- O in-diffusion saddle point at the (101̄0)-oriented Ru surface, oxygen coverage 1.4 nm⁻², connecting the most favorable sites on the surface and at most 2.15 Å beneath it: rev-vdW-DF2 vertical position of O above the clean surface's outermost atoms -0.73 Å, nearest-neighbor O–Ru distance 1.90 Å, net Bader charge of O -0.94 e
- O_W in W(110) (site depth 4.4 Å), O displaced from the lattice site after relaxation: rev-vdW-DF2 vertical position of O above the clean surface's outermost atoms -4.46 Å, off-center displacement of O 1.28 Å, nearest-neighbor O–W distance 2.08 Å, net Bader charge of O -1.17 e, maximum host-atom displacement 0.18 Å
- O_Ir in Ir(111) (site depth 4.4 Å), O displaced from the lattice site after relaxation: rev-vdW-DF2 vertical position of O above the clean surface's outermost atoms -4.73 Å, off-center displacement of O 1.10 Å, nearest-neighbor O–Ir distance 2.02 Å, net Bader charge of O -0.75 e, maximum host-atom displacement 0.11 Å
- subsurface interstitial O under the Pd(111) surface, 1.7 O atoms/nm², most stable site up to 2.15 Å deep: rev-vdW-DF2 vertical position of O above the clean surface's outermost atoms -1.27 Å, nearest-neighbor O–Pd distance 1.97 Å, net Bader charge of O -0.67 e
- O_Ti in Al₃Ti(110) (Al-terminated, site depth 4.0 Å), O displaced from the lattice site after relaxation: rev-vdW-DF2 vertical position of O above the clean surface's outermost atoms -2.73 Å, off-center displacement of O 1.87 Å, nearest-neighbor O–Al distance 1.87 Å, nearest-neighbor O–Ti distance 2.23 Å, net Bader charge of O -1.74 e, maximum host-atom displacement 0.25 Å
- atomic O on the Al-terminated θ-CuAl2(001) surface, oxygen coverage of 1.4 nm⁻², most stable position: rev-vdW-DF2 vertical position of O above the clean surface's outermost atoms 0.97 Å, nearest-neighbor O–Al distance 1.84 Å, net Bader charge of O -1.73 e
- Co/Si-terminated CoSi₂(110) with one Si atom in the outermost plane replaced by O, O displaced from the lattice site after relaxation: rev-vdW-DF2 (remark: metastable, as the impurity lies lower away from the site) vertical position of O above the clean surface's outermost atoms 0.21 Å, off-center displacement of O 1.02 Å, nearest-neighbor O–Si distance 1.64 Å, nearest-neighbor O–Co distance 2.08 Å, net Bader charge of O -1.30 e, maximum host-atom displacement 0.17 Å
- the transition state for diffusion of O into the Ni/Si-terminated NiSi(111) surface, axes b < a < c, the most weakly bound atom of an adsorbed layer of 5.2 O atoms/nm² (4 per cell), with the others left on the surface, between its most stable site up to 2.15 Å deep and that 2.15 to 4.3 Å deep: rev-vdW-DF2 (remark: the layer reconstructs the surface, and other reconstructions may be lower) vertical position of O above the clean surface's outermost atoms -2.29 Å, nearest-neighbor O–Si distance 1.67 Å, nearest-neighbor O–Ni distance 1.87 Å, distance from O to its nearest O neighbor in the adlayer 3.70 Å, net Bader charge of O -1.33 e
- O in place of one Co atom 2.1 Å below the Al/Co-terminated CoAl(110) surface, O relaxes off the site: rev-vdW-DF2 (remark: metastable, as the impurity lies over 1 eV lower away from the site) vertical position of O above the clean surface's outermost atoms -2.06 Å, off-center displacement of O 1.13 Å, nearest-neighbor O–Co distance 1.94 Å, nearest-neighbor O–Al distance 1.97 Å, net Bader charge of O -1.64 e, maximum host-atom displacement 0.23 Å
- O in-diffusion saddle point at the (111)-oriented Rh surface, the most weakly bound atom of an adsorbed layer of 10.6 O atoms/nm² (6 per cell), with the others left on the surface, between its most stable site up to 2.15 Å deep and that 2.15 to 4.3 Å deep: rev-vdW-DF2 vertical position of O above the clean surface's outermost atoms -1.98 Å, nearest-neighbor O–Rh distance 1.83 Å, distance from O to its nearest O neighbor in the adlayer 3.84 Å, net Bader charge of O -0.80 e
- transition state for O diffusion into Si-terminated IrSi(011), axes b < a < c, 1.3 O atoms/nm², between its most stable site on the surface and that up to 2.15 Å deep: rev-vdW-DF2 vertical position of O above the clean surface's outermost atoms -2.39 Å, nearest-neighbor O–Si distance 1.69 Å, nearest-neighbor O–Ir distance 2.09 Å, net Bader charge of O -1.31 e
- atomic O on the Si-terminated C54-TiSi2(111) surface, axes a < b < c, the most weakly bound atom of an adsorbed layer of 10.3 O atoms/nm² (7 per cell), with the others left on the surface, most stable site: rev-vdW-DF2 (remark: the clean surface is partly reconstructed; metastable, as a structure with one of the layer's atoms under the surface lies lower) vertical position of O above the clean surface's outermost atoms 0.75 Å, nearest-neighbor O–Si distance 1.60 Å, nearest-neighbor O–Ti distance 1.98 Å, distance from O to its nearest O neighbor in the adlayer 2.64 Å, net Bader charge of O -1.35 e